First-principles data

r2SCAN predicts that Li<sub>13</sub>ScHf<sub>5</sub>N<sub>12</sub> (No. 157) has a magnetic moment per atom of 0.00 μB per atom. PBEsol gives Mo<sub>2</sub>N<sub>3</sub> (No. 63) a magnetic moment per atom of 0.00 μB per atom. r2SCAN predicts that TiAl<sub>7</sub> (No. 225) has a magnetic moment per atom of 0.00 μB per atom. r2SCAN+D4 gives Bi<sub>4</sub>O<sub>7</sub> (No. 2) a magnetic moment per atom of 0.00 μB per atom. r2SCANh predicts that Ag<sub>15</sub>CuTa<sub>15</sub>NbO<sub>48</sub> (No. 146) has a magnetic moment per atom of 0.00 μB per atom. r2SCAN+rVV10 predicts that Pt<sub>5</sub>Te<sub>8</sub> (No. 164) has a magnetic moment per atom of 0.00 μB per atom. r2SCAN predicts that TlPt<sub>2</sub>Se<sub>3</sub> (No. 164) has a magnetic moment per atom of 0.00 μB per atom. r2SCAN+rVV10 predicts that AlGeO<sub>2</sub>(AsO<sub>4</sub>) (No. 1) has a magnetic moment per atom of 0.00 μB per atom.